At the PBEsol level, Ag₃Li₄ (#139) (remark: doubtful: it relaxed to a cell whose proportions differ from the given one's by over 8%) shows a R(589 nm) of 86.59 %, an index of refraction at 589 nm of 0.613, an extinction coefficient k at 589 nm of 3.959, an index of refraction at 193 nm of 0.777 and an extinction coefficient k at 193 nm of 1.172.
According to PET-OMat-S (machine-learned potential), CaSr₆Ba₂ (#12) has a heat of formation of 0.0 eV/atom.
According to r2SCAN, substitutional Ni (Ni(Au)) in body-centered cubic Au (x_Ni = 1.85%) has a cell parameter a of 3.271 Å, a ⟨d⟩ from the doped site to its 8 NNs of 2.701 Å and a per-atom volume change ΔV/V0 of -0.336 %.
At the r2SCAN level, a (100)-oriented slab of AgPd₈Fe₂ (~13 Å thick, indexed on the ordered crystal's axes, outermost Fe replaced by Ru) shows a magnetic moment per atom of 0.8 μB per atom.
At the SOGGA level, In₂Pd₄SnSbBi₂ (#8) shows a heat of formation of -0.4 eV/atom.
According to r2SCAN, Cu₂Pd₆Ge(10-10) surface (#189) (6.3-Å-thick slab) has a nearest-neighbor distance averaged over all atoms of 2.556 Å, a distance between the top and bottom atomic planes of the slab of 4.634 Å and a minimum distance between any two atoms of 2.487 Å.
According to r2SCAN, a Si-for-As substitution (Si(As)) in rock-salt InAs (x_Si = 12.5%) has a D(E) averaged from about 0.4 eV below to about 0.4 eV above EF of 0.485 states/eV per atom.
At the PBEsol level, Ga₃PtSc₂YGe₂(010) surface (#38) (5.9-Å-thick slab) shows an E_surf of 1.2 J/m2.